Computed values

Arsenic replacing silicon paired with carbon replacing silicon in α-quartz SiO₂ (space group P3₂21) (charge 0, spin 1/2, about C1 symmetry, nucleus: O with 1 C at 1.39 Å and 1 Si at 1.66 Å, 3.94 Å from the atom with the most spin) was studied in HSE06 (remark: this charge is never the stable one), where its p-projected spin magnetization within the atom's PAW sphere equals 0.030 electrons.